DFT results

LaYbH2O4 (Pm, no. 6), -1.6% biaxial strain parallel to (100) by RS-DDH -> onset energy of strong light absorption (abs. coeff. 10/μm) 7.197 eV, R(589 nm) 8.450 %, n(589 nm) 1.820, 589 nm extinction coefficient 0.000, n(193 nm) 2.119, 193 nm extinction coefficient 0.005